Calculated properties

CuGa4AlTe8 (P-42m, #111), ε = +3% along [001], all other strain components zero / r2SCAN / median optical transition energy 3.810 eV / strain energy E_s 4.388 meV per atom / uniaxial stress (tension positive) 1.531 GPa